Simulation summary

formula & space group & method & elastic stiffness C44 [GPa] & elastic stiffness C55 [GPa] & elastic stiffness C66 [GPa] & elastic stiffness C15 [GPa] & elastic stiffness C25 [GPa] & elastic stiffness C35 [GPa] \\
\hline
Co$_3$Ir$_5$ & C2/c & r2SCAN & 146 & 157 & 119 & -25.9 & -3.5 & 4.6 \\